We ran r2SCAN meta-GGA on orthorhombic Pd2RhS2 [Ibam] and found that its 400–700 nm absorption cross section per volume of a sphere in water in the small-particle limit is 15 μm²/μm³ and its 700–1350 nm absorption cross section per volume of a sphere in water in the small-particle limit is 4.5 μm²/μm³.
When Pt3Au3Te8 [R-3m] is calculated with r2SCAN+rVV10, the plasma energy is 2.57 eV, the vF,rms is 3.92 ×10⁵ m/s, the electrical resistivity times electron MFP is 32.3 ×10⁻¹⁶ Ω m², the lowest plasma frequency ωp is 2.53 eV, the Drude plasma energy (maximum over directions) is 2.64 eV and the resistivity × MFP along the best axis is 31.3 ×10⁻¹⁶ Ω m².
We ran r2SCAN meta-GGA on rhombohedral CaRh4O8 [R-3m] and found that its Fermi-level DOS projected onto Ca 3d orbitals (per eV per Ca atom) is 0.014, its Fermi-level DOS projected onto Rh 4d orbitals (per eV per Rh atom) is 0.65 and its Fermi-level DOS projected onto O 2p orbitals (per eV per O atom) is 0.21.
When tetragonal Ta4NiAs [I422] is calculated with r2SCAN meta-GGA, the 4p orbital population per As atom (occupied states) is 3.6 and the centre of gravity of the occupied As 4p states with respect to the Fermi energy is -5.69 eV.
When Sr3Ge2As4 [C2/c] is calculated with r2SCAN+rVV10, the formation energy is -0.96 eV atom⁻¹.
We ran r2SCAN meta-GGA on orthorhombic BaAu10In2 [Fmmm] and found that its absolute value of the nuclear quadrupole coupling constant of indium is 19.1 MHz and its In NQR frequency ν_NQR (highest line) is 3.13 MHz.
We ran r2SCAN+U on GeVMoO6 [Pc] and found that its C44 is 134 GPa, its C55 is 133 GPa, its C66 is 219 GPa, its C15 is -7.7 GPa, its C25 is 1.7 GPa and its C35 is -3.0 GPa.
When Hf3ZnC2 [P63/mmc] is calculated with r2SCAN meta-GGA, the C11 is 351 GPa, the C12 is 88.2 GPa, the C13 is 68.0 GPa, the C33 is 256 GPa and the C44 is 78.4 GPa.
We ran HSE06 hybrid DFT on Rb2LiCmI6 [Fm-3m] and found that its theoretical smallest direct band-gap energy Eg,dir is 4.02 eV and its theoretical band-gap energy (incl. SOC) is 3.66 eV.
We ran r2SCAN shifted to the HSE06 gap + spin-orbit coupling on monoclinic Rb3Th2NpN6 [C2/m] and found that its theoretical absorption threshold measured from the band-gap energy is 0.01 eV, its absorption threshold for vertical transitions at α = 10 μm⁻¹ is 2.88 eV, its absorption coefficient at 589 nm from direct transitions is 3.8 per μm and its maximum theoretical PV efficiency for a 0.5-micrometer-thick absorber (direct absorption only) is 22.5 %.
When tetragonal MnCo2Al3 [P4/mmm] is calculated with r2SCAN meta-GGA, the Im ε_inter at ħω = 3 eV is 9.8 and the Im ε_inter at ħω = 5 eV is 9.4.
We ran r2SCAN+U on trigonal BaUNbO6 [P-31c] and found that its theoretical smallest direct band-gap energy Eg,dir is 2.10 eV and its theoretical band-gap energy (incl. SOC) is 1.91 eV.
We ran r2SCAN shifted to the HSE06 gap on CuScSn2S5 [Cmc21] and found that its refractive index along the a axis at 589 nm is 3.30, its index of refraction for b-polarized light (589 nm) is 3.18 and its nc(589 nm) is 3.47.
We ran r2SCAN meta-GGA on NaMg3Si4O11F [C2] and found that its formation energy relative to the convex hull is 0.0 meV per atom, its cohesive energy Ec is 5.92 eV atom⁻¹ and its theoretical density is 2.99 g cm⁻³. In experiments on NaMg3Si4O11F (fluor-magnesio-richterite, C2/m), the density is 2.994 g/cm³ (single crystal).
We ran r2SCAN meta-GGA on monoclinic Au2ZnGa [C2/c] and found that its density of states at the Fermi level is 0.27 per eV per atom.
We ran r2SCAN meta-GGA on monoclinic Sr3CuAu [C2/m] and found that its ρλ along the worst axis is 37.4 ×10⁻¹⁶ Ω m².
We ran r2SCAN meta-GGA on monoclinic Sr2GaGe3 [Cm] and found that its modulus of rigidity (G) is 36.5 GPa, its Young's modulus of elasticity is 88.3 GPa, its ν is 0.21, its theoretical density is 5.07 g cm⁻³, its modulus of hydrostatic compression is 49.6 GPa and its universal anisotropy index (5G_V/GR + KV/KR − 6) is 0.89.
When tetragonal Y2NiCu3Ga4 [P-4m2] is calculated with r2SCAN meta-GGA, the Im ε_inter at ħω = 0.5 eV is 78, the Im ε_inter at ħω = 0.75 eV is 42, the Im ε_inter at ħω = 1 eV is 28, the Im ε_inter at ħω = 1.25 eV is 19, the Im ε_inter at ħω = 1.5 eV is 20 and the Im ε_inter at ħω = 2 eV is 9.7.
When orthorhombic ZrV2Mo [Immm] is calculated with r2SCAN meta-GGA, the Fermi-level DOS projected onto Zr 4d orbitals (per eV per Zr atom) is 0.56, the Fermi-level DOS projected onto V 3d orbitals (per eV per V atom) is 1.25 and the Fermi-level DOS projected onto Mo 4d orbitals (per eV per Mo atom) is 0.52.
We ran r2SCAN meta-GGA on half-Heusler LiInSn [F-43m] and found that its 400–700 nm absorption cross section per volume of a sphere in water in the small-particle limit is 8.0 μm²/μm³ and its 700–1350 nm absorption cross section per volume of a sphere in water in the small-particle limit is 3.5 μm²/μm³.
When monoclinic AgSbSe2F6 [C2/c] is calculated with r2SCAN meta-GGA, the CBM effective mass is 1.80 m_e.
We ran r2SCAN meta-GGA on orthorhombic SrMnZr2N4 [Cmcm] and found that its plasma energy is 1.37 eV, its vF,rms is 2.46 ×10⁵ m/s, its electrical resistivity times electron MFP is 71.9 ×10⁻¹⁶ Ω m², its lowest plasma frequency ωp is 0.98 eV, its Drude plasma energy (maximum over directions) is 1.81 eV and its resistivity × MFP along the best axis is 46.2 ×10⁻¹⁶ Ω m².
We ran r2SCAN meta-GGA on monoclinic ScPt6Cu5 [P2/m] and found that its N(EF) including spin-orbit coupling is 0.41 per eV per atom and its E_coh with spin-orbit coupling is 4.94 eV atom⁻¹.
When CdZnPdF6 [P-31c] is calculated with r2SCAN shifted to the HSE06 gap, the refractive index n (λ → ∞) is 1.59, the high-frequency relative permittivity is 2.54, the RI at 589 nm is 1.61, the optical anisotropy Δn in the long-wavelength limit is 0.038, the birefringence at a wavelength of 589 nm is 0.040 and the Abbe number is 46.
We ran r2SCAN meta-GGA on orthorhombic SrNiCu3 [Cmcm] and found that its formation energy is 0.04 eV atom⁻¹.
We ran r2SCAN+rVV10 on trigonal YbCd(OH)2Br2 [P3m1] and found that its 5d orbital population per Yb atom (occupied states) is 1.0, its centre of gravity of the occupied Yb 5d states with respect to the Fermi energy is -6.01 eV, its 4f orbital population per Yb atom (occupied states) is 13.7, its centre of gravity of the occupied Yb 4f states with respect to the Fermi energy is -0.37 eV, its 4d orbital population per Cd atom (occupied states) is 10 and its centre of gravity of the occupied Cd 4d states with respect to the Fermi energy is -10.14 eV.
When CaCr2O2(PO4)2 [Fddd] is calculated with r2SCAN+U, the formation energy is -2.52 eV atom⁻¹.
We ran r2SCAN+rVV10 on monoclinic C13H14Cl2CoN2 [P21/m] and found that its C46 is -0.9 GPa.
When orthorhombic Nb5Ir7 [Pmm2] is calculated with r2SCAN meta-GGA, the N(EF) including spin-orbit coupling is 0.87 per eV per atom and the E_coh with spin-orbit coupling is 6.90 eV atom⁻¹.
When ZrPdCu2 [Pmmn] is calculated with r2SCAN meta-GGA, the 4d orbital population per Zr atom (occupied states) is 3.2, the centre of gravity of the occupied Zr 4d states with respect to the Fermi energy is -2.81 eV, the 4d orbital population per Pd atom (occupied states) is 9.2, the centre of gravity of the occupied Pd 4d states with respect to the Fermi energy is -3.82 eV, the 3d orbital population per Cu atom (occupied states) is 9.7 and the centre of gravity of the occupied Cu 3d states with respect to the Fermi energy is -3.19 eV.
We ran r2SCAN meta-GGA on tetragonal Sr2Au4Zn3Ge [P-4m2] and found that its NN Au–Zn separation is 2.55 Å, its NN Au–Ge separation is 2.62 Å and its NN Sr–Au separation is 3.41 Å.
We ran r2SCAN meta-GGA on rhombohedral Ti3Ta3Ir2 [R32] and found that its mean interband ε″ (800–2500 nm) is 50.